{"formula": "Si(001)-(2×1) slab with the remaining surface sites passivated by hydrogen", "case": "band of the antisymmetric deformation of SiH3 bonded to Ge (mixed with the antisymmetric deformation of SiH3 bonded to Si; 2 modes per cell) at the reacting site after the step Si2H6(g) → SiH3* + SiH3* (at the two atoms of one dimer (bare Si and bare Ge)), 2.4 nm² supercell", "xc": "rev-vdW-DF2", "remark": "the product may have lower forms", "harmonic wavenumber (intensity-weighted mean) [cm-1]": 906}
{"formula": "low-cristobalite SiO2(101) (single-silanol coverage: 4.9 nm⁻²)", "case": "loss peak (mostly the O-H stretch of hydrogen-bonded OH bonded to Si; the lower in wavenumber of 2 such) in the infrared difference spectrum (after less before, reacting groups only, field normal to the surface, 20 cm-1 line width) of the step Hf-O-H* + HfCl4 → Hf-O-HfCl3* + HCl (earlier: HfCl4 binds at O-H and loses Cl as HCl, then H2O replaces the grafted group's Cl with OH, releasing HCl (three times)), 1.6 nm² supercell", "xc": "r²SCAN+rVV10", "remark": "such values missed their lab check in r2SCAN+rVV10; the product may have lower forms", "harmonic wavenumber [cm-1]": 3331}
{"formula": "hafnon (hafnium orthosilicate)", "case": "H in an interstitial position (H_i), charge +1, C1 symmetry, local vibrational mode: the highest of 4, mainly a stretch of O-H", "xc": "r2SCAN", "remark": "rough, as the stretch pulls hard on its neighbours", "harmonic wavenumber [cm-1]": 3189, "harmonic wavenumber (D in place of the defect's H) [cm-1]": 2323, "harmonic wavenumber (¹⁸O in place of ¹⁶O at an O 1.00 Å from the defect's H) [cm-1]": 3179}
{"formula": "AlN(10-10) with NH2 and H coadsorbed one per site on all first-layer Al and N atoms respectively", "case": "band of the bend of NH bonded to three Al (the highest in wavenumber of 3 such; one mode per cell) at the reacting site after the step N-H* + HfCl4 → N-HfCl3* + HCl, 0.9 nm² supercell", "xc": "PBEsol", "remark": "the product may have lower forms", "harmonic wavenumber [cm-1]": 1085}